When a (101) film of FeAu4 (about 8 Å thick ({551} on the underlying cubic axes), with Cu for the outermost Au) is calculated with DFT (LDA), the density of states within about 0.2 eV of the Fermi energy is 0.672 states/eV per atom, the degree of spin polarisation around E_F is -48.31 % and the maximum local spin moment is 2.923 Bohr magnetons.